DFT results

According to rev-vdW-DF2, a layer of atomic O on the TiN(100) surface (9.8 O atoms per nm²) (remark: this method missed its lab check on pure metals; metastable, as a structure with a displaced host atom lies over 1 eV lower) has a reaction energy per O atom for H2O(g) → O* + H2(g), negative if exothermic of 0.57 eV.

At the BEEF-vdW on rescaled rev-vdW-DF2 geometries level, an atomic O overlayer on TiSi(210) with mixed Si/Ti termination (axes b < c < a, 10.3 O atoms/nm²) (remark: the same calculation in rev-vdW-DF2 missed its lab check on pure metals) shows a reaction energy per O atom for H2O(g) → O* + H2(g), negative if exothermic of -1.30 eV.